Computed values

a-InGaZnO4, Zn atom (bonded to 4 O at 1.94 to 1.99 Å), pristine, quenched model 7 by LAK on r2SCAN geometries (remark: such values missed their lab check; a learned potential made the glass) → ⁶⁷Zn NMR quadrupolar coupling parameter C_Q 17.7 MHz